{"compound": "La2Ni7Al12", "space_group": "P-6, #174", "method": "r2SCAN meta-GGA", "Fermi-level DOS projected onto La 5d orbitals (per eV per La atom)": 0.52, "Fermi-level DOS projected onto La 4f orbitals (per eV per La atom)": 0.041, "Fermi-level DOS projected onto Ni 3d orbitals (per eV per Ni atom)": 0.31, "Fermi-level DOS projected onto Al 3p orbitals (per eV per Al atom)": 0.21}
{"compound": "ScIn2Ga", "space_group": "P4/mmm, #123", "method": "r2SCAN meta-GGA", "Fermi-level DOS projected onto Sc 3d orbitals (per eV per Sc atom)": 0.66, "Fermi-level DOS projected onto In 5s orbitals (per eV per In atom)": 0.090, "Fermi-level DOS projected onto In 5p orbitals (per eV per In atom)": 0.23, "Fermi-level DOS projected onto Ga 4s orbitals (per eV per Ga atom)": 0.16, "Fermi-level DOS projected onto Ga 4p orbitals (per eV per Ga atom)": 0.25}
{"compound": "Y2InS", "space_group": "R-3m, #166", "method": "r2SCAN+rVV10", "Fermi-level DOS projected onto Y 4d orbitals (per eV per Y atom)": 0.68, "Fermi-level DOS projected onto In 5s orbitals (per eV per In atom)": 0.014, "Fermi-level DOS projected onto In 5p orbitals (per eV per In atom)": 0.32, "Fermi-level DOS projected onto S 3p orbitals (per eV per S atom)": 0.039}
{"compound": "CePtSi", "space_group": "I4_1md, #109", "method": "r2SCAN meta-GGA", "Fermi-level DOS projected onto Ce 5d orbitals (per eV per Ce atom)": 0.61, "Fermi-level DOS projected onto Ce 4f orbitals (per eV per Ce atom)": 1.52, "Fermi-level DOS projected onto Pt 5d orbitals (per eV per Pt atom)": 0.24, "Fermi-level DOS projected onto Si 3p orbitals (per eV per Si atom)": 0.50}
{"compound": "LaHfN2", "space_group": "R-3m, #166", "method": "r2SCAN meta-GGA", "Fermi-level DOS projected onto La 5d orbitals (per eV per La atom)": 0.58, "Fermi-level DOS projected onto La 4f orbitals (per eV per La atom)": 0.10, "Fermi-level DOS projected onto Hf 5d orbitals (per eV per Hf atom)": 0.19, "Fermi-level DOS projected onto N 2p orbitals (per eV per N atom)": 0.079}
{"compound": "Sc2Hf", "space_group": "Cm", "method": "r2SCAN meta-GGA", "Fermi-level DOS projected onto Sc 3d orbitals (per eV per Sc atom)": 0.76, "Fermi-level DOS projected onto Hf 5d orbitals (per eV per Hf atom)": 0.62}
{"compound": "LaIr2Ge4", "space_group": "Pnma, #62", "method": "r2SCAN meta-GGA", "Fermi-level DOS projected onto La 5d orbitals (per eV per La atom)": 0.25, "Fermi-level DOS projected onto La 4f orbitals (per eV per La atom)": 0.072, "Fermi-level DOS projected onto Ir 5d orbitals (per eV per Ir atom)": 0.25, "Fermi-level DOS projected onto Ge 4s orbitals (per eV per Ge atom)": 0.039, "Fermi-level DOS projected onto Ge 4p orbitals (per eV per Ge atom)": 0.20}
{"compound": "KUTiTe5", "space_group": "Pmma, #51", "method": "r2SCAN+rVV10", "Fermi-level DOS projected onto U 6d orbitals (per eV per U atom)": 0.10, "Fermi-level DOS projected onto U 5f orbitals (per eV per U atom)": 0.92, "Fermi-level DOS projected onto Ti 3d orbitals (per eV per Ti atom)": 0.35, "Fermi-level DOS projected onto Te 5s orbitals (per eV per Te atom)": 0.008, "Fermi-level DOS projected onto Te 5p orbitals (per eV per Te atom)": 0.19}
{"compound": "CaMg2In", "space_group": "F-43m, #216", "method": "r2SCAN meta-GGA", "Fermi-level DOS projected onto Ca 3d orbitals (per eV per Ca atom)": 0.37, "Fermi-level DOS projected onto In 5s orbitals (per eV per In atom)": 0.013, "Fermi-level DOS projected onto In 5p orbitals (per eV per In atom)": 0.30}
{"compound": "La3PtIn3Ge2", "space_group": "P-62m", "method": "r2SCAN meta-GGA", "Fermi-level DOS projected onto La 5d orbitals (per eV per La atom)": 0.66, "Fermi-level DOS projected onto La 4f orbitals (per eV per La atom)": 0.084, "Fermi-level DOS projected onto Pt 5d orbitals (per eV per Pt atom)": 0.33, "Fermi-level DOS projected onto In 5s orbitals (per eV per In atom)": 0.075, "Fermi-level DOS projected onto In 5p orbitals (per eV per In atom)": 0.27, "Fermi-level DOS projected onto Ge 4s orbitals (per eV per Ge atom)": 0.053}
{"compound": "Zr6CrSn2", "space_group": "P-62m, #189", "method": "r2SCAN meta-GGA", "Fermi-level DOS projected onto Zr 4d orbitals (per eV per Zr atom)": 0.81, "Fermi-level DOS projected onto Cr 3d orbitals (per eV per Cr atom)": 0.41, "Fermi-level DOS projected onto Sn 5s orbitals (per eV per Sn atom)": 0.008, "Fermi-level DOS projected onto Sn 5p orbitals (per eV per Sn atom)": 0.17}
{"compound": "Sc6PdZn3", "space_group": "P2_1/m, #11", "method": "r2SCAN meta-GGA", "Fermi-level DOS projected onto Sc 3d orbitals (per eV per Sc atom)": 0.95, "Fermi-level DOS projected onto Pd 4d orbitals (per eV per Pd atom)": 0.23, "Fermi-level DOS projected onto Zn 3d orbitals (per eV per Zn atom)": 0.020}